Simulation summary

With rev-vdW-DF2//r2SCAN+rVV10, we obtain for the ligand transfer F* + Ga(CH3)3 → CH3* + GaF(CH3)2, which hands CH3 to a top Hf atom (originally bonded to 5 F and 3 O) on fluorinated m-HfO$_{2}$($\bar{1}$11), F areal density 18.3 × 10¹⁴ cm⁻² (surface unit cell of 1.31 nm²) (remark: r2SCAN+rVV10 missed its lab check on barriers; a lower path may exist; the starting site has a lower form; the surface is metastable, as it has a lower form) a ΔE‡ relative to the adsorbed state of 0.65 eV, an E$_{TS}$ relative to the separated reactants of 0.23 eV, a reverse activation energy from the adsorbed products of 0.08 eV and an overall energy barrier, desorption included (largest energy rise from any state to any later state) of 1.38 eV.
Calculations on Sn-doped polar orthorhombic Hf$_{0.5}$Zr$_{0.5}$O$_{2}$ (Pca2₁) with Sn on 12.5% of cation sites (cell relaxed to zero stress, single Hf$_{14}$Zr$_{14}$Sn$_{4}$O$_{64}$ SQS, all units switched together through Pbcm, oxygen penetrating the cation planes) with DFT-LDA (remark: not checked against measurements) yield an energy barrier for polarization reversal of 144.6 meV per formula unit, an energy of the switched state relative to the initial state, with the dopant sites unchanged of 0.7 meV per formula unit and a P$_{s}$ along c (ΔP/2) of 69.7 μC/cm2.
Calculations on the oxidative attack of aqueous HO$_{2}$⁻ on the Si–Ge bond of the SiH(SiH$_{3}$)$_{2}$–GeH$_{3}$ cluster model of SiGe (multistep oxidation in 1 M etchant with 3 extra explicit solvent waters) with B3LYP-D4/C-PCM (remark: this method missed its lab check; ωB97M-V's barriers for Ge and SiGe are far above those from measured etch rates) yield a Gibbs free energy rise ΔG (25 °C, between the two barrier-defining points of ωB97M-V) of 60.9 kJ/mol.
With scalar-relativistic CCSD(T), we obtain for an isolated pair of neutral Al and Cl atoms (lowest electronic state found, relative to the separate atoms) (remark: not checked against measurements) an interaction energy at a separation of 0.125 Å of 11142.7 eV, an interaction energy at a separation of 0.15 Å of 8163.1 eV, an interaction energy at a separation of 0.2 Å of 4740.5 eV, an interaction energy at a separation of 0.25 Å of 2979.2 eV, an interaction energy at a separation of 0.3 Å of 2007.6 eV and an interaction energy at a separation of 0.35 Å of 1439.5 eV.